Calculated properties

alpha-Al2O3 (R-3c), Ga on Al's site next to a vacancy of O, charge +1, spin 1/2, about C1 symmetry, nucleus: Al with 5 O at 1.83 to 1.94 Å, 3.3 Å from the atom with the most spin / DFT-HSE06 (remark: this charge is never the stable one; the isotropic part lacks core polarization) / smallest-magnitude principal value of the ²⁷Al hyperfine tensor 61.0 MHz / intermediate-magnitude principal value of the ²⁷Al hyperfine tensor 61.1 MHz / aluminum-27 A-tensor principal value with the largest magnitude 86.1 MHz